Simulation summary

MS-PBEl run on Y2NO (R-3m), Cl_N defect, 1-in-7 replacement (remark: doubtful: it includes the strain energy of another functional's geometry) finished: ΔE_sub = 3.1 eV
r²SCAN run on U2Co2Al (P4/mbm), Fe_Co defect, 1-in-12 replacement finished: ΔE_sub = 0.3 eV
optB88-vdW run on Sr2Ir3PtGa4 (P-4m2), Si_Ga defect (site 1 of 3), 1-in-16 replacement (remark: doubtful: it includes the strain energy of another functional's geometry) finished: ΔE_sub = -0.3 eV
r²SCAN run on NbCrN (P4/nmm), Al_Cr defect, 1-in-8 replacement finished: ΔE_sub = 0.1 eV
PBEsol run on ordered Sn0.6Si0.4 (Cm), Al_Si defect (next to 1 Si and 3 Sn), 1-in-12 replacement finished: ΔE_sub = 0.1 eV
SevenNet-l3i5 (machine-learned potential) run on Ta2NbN3 (P63/mmc), Ti substituting for Ta, 1 in 16 finished: ΔE_sub = -1.2 eV
r2SCAN+rVV10 run on FeAl6 (Cmcm), Pt_Fe defect, 1-in-4 replacement finished: ΔE_sub = -1.1 eV
r2SCAN+rVV10 run on LaNi6Si4 (P-6m2), Bi_Si defect (9-fold site), 1-in-12 replacement finished: ΔE_sub = 2.6 eV